Calculated properties

4H-carborundum (No. 186), Cd_Si, 4H polytype, charge -1, spin 1/2, on the hexagonal site of Si, about C1 symmetry, nucleus: Si with 4 C at 1.85 to 1.89 Å, 1.85 Å from the atom with the most spin | DD-PBE0 on HSE06 geometries (remark: the isotropic part lacks core polarization) | Fermi-contact hyperfine coupling a for silicon-29: 24.9 MHz | ²⁹Si dipolar hyperfine coupling T (A∥ = a_iso + 2T): -1.14 MHz